DFT results

| Crystal | Space group | System | Functional | Result |
|---|---|---|---|---|
| rhombohedral LaFeO3 | R-3c | Ca substituting for La, 25% Ca | r2SCAN+rVV10 | density of states N(E) averaged over approximately E_F ± 0.4 eV 0.260 states/eV per atom; spin polarisation of the electronic states near the Fermi level -15.85 %; total magnetic moment per cell 17.69 μB; largest local spin magnetic moment μ_spin 3.710 μB |
| orthorhombic GeSi₈C₃ | No. 25 | neutral Va(Si) defect (site 2 of 5), 48-atom cell | GFN1-xTB (tight binding) | density of states N(E) averaged over approximately E_F ± 0.4 eV 0.238 states/eV per atom |
| La9In3O2 | P-3m1 | neutral La vacancy (13-fold site), 28-atom cell | r2SCAN+rVV10 | density of states N(E) averaged over approximately E_F ± 0.4 eV 0.860 states/eV per atom |
| hexagonal Nb₄AgSnC₂ | No. 187 | neutral Snᵢ defect, 32-atom cell | HSE | density of states N(E) averaged over approximately E_F ± 0.4 eV 0.345 states/eV per atom |
| tetragonal Ti₂Ag | No. 139 | W(Ag) defect, 1 in 9 | rev-vdW-DF2 | density of states N(E) averaged over approximately E_F ± 0.4 eV 0.759 states/eV per atom |
| fcc Cu | - | - | TM | density of states N(E) averaged over approximately E_F ± 0.4 eV 0.302 states/eV per atom |
| tetragonal GeP | - | neutral P(Ge) defect, 32-atom cell | HSE | density of states N(E) averaged over approximately E_F ± 0.4 eV 0.201 states/eV per atom |
| trigonal Sn₂Si₉C | No. 156 | Ga(Si) defect (site 6 of 9), 1 in 27 | GGA-PBEsol | density of states N(E) averaged over approximately E_F ± 0.4 eV 0.087 states/eV per atom |
| orthorhombic CoNiB | No. 43 | - | HSE03 | density of states N(E) averaged over approximately E_F ± 0.4 eV 0.464 states/eV per atom |
| cubic Sc₂AgGa | No. 225 | neutral Cᵢ defect, 32-atom cell | r2SCAN+SOC | density of states N(E) averaged over approximately E_F ± 0.4 eV 0.637 states/eV per atom |
| CoAl3 | P42/mnm | - | OFR2 | density of states N(E) averaged over approximately E_F ± 0.4 eV 0.321 states/eV per atom |
| tetragonal Ag₉In₂Bi | No. 123 | neutral Va(Ag) defect (site 1 of 4), 24-atom cell | r²SCAN | density of states N(E) averaged over approximately E_F ± 0.4 eV 0.317 states/eV per atom |
| hexagonal Hf₅Ir₃ | No. 193 | - | HISS | density of states N(E) averaged over approximately E_F ± 0.4 eV 0.650 states/eV per atom |
| FeCo7Ni4 | Cm | - | GGA-PBEsol | density of states N(E) averaged over approximately E_F ± 0.4 eV 1.107 states/eV per atom; spin polarisation of the electronic states near the Fermi level -57.69 %; largest local spin magnetic moment μ_spin 2.517 μB |
| tetragonal Cs₂PbCrCl₆ | No. 87 | Sb(Pb) defect, 1 in 4 | MS-PBEl | density of states N(E) averaged over approximately E_F ± 0.4 eV 0.159 states/eV per atom; spin polarisation of the electronic states near the Fermi level 99.57 %; total magnetic moment per cell 17 μB; largest local spin magnetic moment μ_spin 3.775 μB |
| hexagonal Ti₆TaAlC₄ | No. 187 | neutral Va(C) defect (site 2 of 2), 48-atom cell | r2SCAN+D3(BJ)-ATM | density of states N(E) averaged over approximately E_F ± 0.4 eV 0.483 states/eV per atom |
| trigonal Zr₆RhAs₂ | No. 157 | neutral Nᵢ defect, 27-atom cell | AM05 | density of states N(E) averaged over approximately E_F ± 0.4 eV 0.684 states/eV per atom |
| Ta3W | P4/mmm | - | MS1 | density of states N(E) averaged over approximately E_F ± 0.4 eV 1.069 states/eV per atom |
| monoclinic NbSnPt₂S₈ | No. 12 | - | TM | density of states N(E) averaged over approximately E_F ± 0.4 eV 0.210 states/eV per atom |
| rhombohedral Ge₂Se₃ | No. 166 | - | DFT-LDA | density of states N(E) averaged over approximately E_F ± 0.4 eV 0.454 states/eV per atom |
| monoclinic Zr₂Fe₂Cu | No. 15 | - | r²SCAN | density of states N(E) averaged over approximately E_F ± 0.4 eV 1.020 states/eV per atom |
| Co3IrPt4Si4 | I-42m | - | DFT-LDA | density of states N(E) averaged over approximately E_F ± 0.4 eV 0.773 states/eV per atom |
| infinite-layer SrCuO2 | P4/mmm | Si substituting for Cu, 1 in 8 | GGA-PBEsol | density of states N(E) averaged over approximately E_F ± 0.4 eV 0.297 states/eV per atom |
| tetragonal Ti₂Ru | No. 139 | - | r2SCAN+SOC | density of states N(E) averaged over approximately E_F ± 0.4 eV 0.973 states/eV per atom |